CaBiGaB2O7 [Cmm2] by r2SCAN meta-GGA => elastic constant (C11) 290 GPa, elastic constant (C12) 105 GPa, elastic constant (C13) 95.8 GPa, elastic constant (C22) 273 GPa, elastic constant (C23) 85.9 GPa, elastic constant (C33) 245 GPa
intermetallic Y7Pt3 [P63mc, no. 186] by r2SCAN meta-GGA => elastic constant (C11) 101 GPa, elastic constant (C12) 54.0 GPa, elastic constant (C13) 46.7 GPa, elastic constant (C33) 79.0 GPa, elastic constant (C44) 14.9 GPa
C7H14Cl2N4O2Zn [P-1] by r2SCAN+rVV10 => elastic constant (C11) 25.3 GPa, elastic constant (C12) 10.7 GPa, elastic constant (C13) 3.0 GPa, elastic constant (C22) 16.7 GPa, elastic constant (C23) 7.4 GPa, elastic constant (C33) 24.3 GPa
Mn2(CO3)3 [P-1, no. 2] by r2SCAN+U => elastic constant (C44) 5.4 GPa, elastic constant (C55) 37.0 GPa, elastic constant (C66) 12.0 GPa, elastic constant (C14) -1.3 GPa, elastic constant (C15) -17.2 GPa, elastic constant (C16) -1.6 GPa
Mn3CoP4 (manganese cobalt phosphide) [Pm, no. 6] by r2SCAN meta-GGA => elastic constant (C46) -5.8 GPa
C12H10Br2N2Zn [P-1, no. 2] by r2SCAN+rVV10 => elastic constant (C11) 17.6 GPa, elastic constant (C12) 10.9 GPa, elastic constant (C13) 12.3 GPa, elastic constant (C22) 17.5 GPa, elastic constant (C23) 10.6 GPa, elastic constant (C33) 18.1 GPa
C16H22N10O10 [P-1, no. 2] by r2SCAN+rVV10 => elastic constant (C45) 1.2 GPa, elastic constant (C46) 1.7 GPa, elastic constant (C56) -0.4 GPa
AgV4Te8 (silver vanadium telluride) [F-43m, no. 216] by r2SCAN+rVV10 => elastic constant (C11) 74.6 GPa, elastic constant (C12) 40.4 GPa, elastic constant (C44) 19.0 GPa